DFT results

formula, space group, system, method, result
Sb2Te2Se, P-3m1, -, r²SCAN+rVV10, ρ_calc 6.11 g cm⁻³; E_hull (compound itself excluded from the hull) -9 meV/atom; cohesive energy Ec 2.85 eV atom⁻¹
BaSr2Ca2Ge2N6, C2/m, (11-1) surface, DFT (r2SCAN), specific surface energy 1.00 J/m²